Calculations on SrAuGe (space group P-6m2) with PBEsol yield a lowest zone-center optical phonon frequency (negative if imaginary) of 90.35 cm^-1. With WC, we obtain for tetragonal AlHfPd2 (space group P4/mmm) (on the lattice of MgHfPd2) a mean density of states in a window of roughly ±0.2 eV centred on EF of 0.743 states/eV per atom and an average vF of 4.781 10⁵ m/s. Calculations on GaSb3N3As (space group P3m1) with HSE06 yield a formation enthalpy of 0.43 eV/atom. Calculations on rhombohedral Ba2AuO2Cl (space group R-3m) with HISS yield an atomic volume of 25.8 Å3/atom. With PET-MAD-S 1.6 (machine-learned potential), we obtain for orthorhombic ZrTiHf2O8 (space group C222) a direction-averaged lattice contribution to the thermal conductivity at 300 K of 6.511 W/mK and a directionally averaged lattice thermal conductivity at 300 K without isotope scattering of 6.531 W/mK. With r2SCAN, we obtain for 10H-SiC (space group P3m1) (+0.5% uniaxial strain along [0001]) a strain-induced change in total energy of 0.455 meV atom⁻¹ and a σ (uniaxial, tension positive) of 2.810 GPa. With PBEsol, we obtain for tetragonal CuGa3Bi2Se2 (space group P-4m2) a lowest zone-center optical phonon frequency (negative if imaginary) of 24.34 cm^-1. Calculations on BaMn2Bi2 (space group P-3m1) with PBEsol+DMFT (remark: not the ground state) yield a largest screened d-shell local moment in the paramagnetic phase of 4.067 μB and a highest instantaneous on-site magnetic moment of the d electrons of 4.129 μB.